Simulation summary

hexagonal Na3Sb (space group P63/mmc), neutral Sb vacancy, 24-atom cell
functional: DFT (r2SCAN)
calculated widest gap near the Fermi level: 0.489 eV
calculated gap between filled and empty levels: 0.000 eV
measured: Na3Sb (hexagonal, Na3As type, P63/mmc): band gap = 1.1 eV (n-type)

rhombohedral BiSbTe3 (space group R3m), ultrathin sheet, 2 layers
functional: PBE+D3
remark: doubtful
ionization potential: 4.88 eV

In2AsP (space group P-4m2), neutral As-on-In antisite, 32-atom cell, from the pure elements
functional: SevenNet-l3i5 (machine-learned potential)
defect formation energy: 1.29 eV

rhombohedral ordered Hg0.5Zn0.5S (11-20) surface (space group R3m), 4.0 Å film
functional: HSE06@PBE
calculated smallest direct gap: 2.884 eV

orthorhombic scandium aluminum indium nitride (Sc3AlInN5) (space group Cmcm)
functional: DFT (PBE)
energy of mixing from Sc3In2N5 and Sc3Al2N5 in the I4/mmm structure: 11.23 meV/atom

Ti2NbMoN4 (space group P-3m1), neutral N vacancy (next to 3 Nb and 3 Ti), 32-atom cell
functional: DFT (PBEsol)
density of states within about 0.4 eV of the Fermi level: 0.581 states/eV per atom

orthorhombic MnCo2Ni intermetallic (space group Pmm2)
functional: DFT (PBE)
lattice constant a: 2.517 Å
lattice constant b: 3.501 Å
lattice constant c: 5.033 Å
density: 8.670 g/cm³
mean distance to the nearest neighbour: 2.463 Å
shortest distance between two atoms: 2.455 Å

rock-salt magnesium telluride (001) surface, 9.0 Å film
functional: DFT (r2SCAN)
mean distance to the nearest neighbour: 2.902 Å
distance between the film's outermost nuclei: 6.120 Å
shortest distance between two atoms: 2.822 Å